DFT results

Tl2Pd2US4 (space group C2/m) by r²SCAN → mean Bader basin volume (Tl) 29.8 Å³, mean Bader basin volume (Pd) 17.5 Å³, mean Bader basin volume (U) 18.4 Å³, mean Bader basin volume (S) 24.3 Å³